First-principles data

SiC (polytype 4H, P63mc) with 7.6×10²⁰ cm⁻³ of Pb impurities at 1.56% occupancy of the C sublattice, periodic array of neutral dopants, site beside 4 Si (hexagonal), at the undoped r2SCAN lattice, site symmetry 3m / r²SCAN (remark: not checked against measurements; another form is close in energy, and other methods may prefer it) / lattice strain along c if the cell were freed: 0.654 % / lattice strain perpendicular to c if the cell were freed: 0.635 % / linear lattice strain per dopant density: 8.48 Å³ / theoretical change in the band gap from the dopants' lattice strain alone: 0.000 eV